At the HSE06 hybrid DFT level, Ni interstitial migration in c-BN (path: the lowest for long-range travel, charge +2) (remark: a rival form or path lies close; not checked against measurements) shows a lowest principal value of the saddle's elastic dipole less the ground state's orientation average (positive if it expands the crystal) of -13.6 eV, a middle principal value of the saddle's elastic dipole less the ground state's orientation average (positive if it expands the crystal) of 7.2 eV and a highest principal value of the saddle's elastic dipole less the ground state's orientation average (positive if it expands the crystal) of 18.6 eV.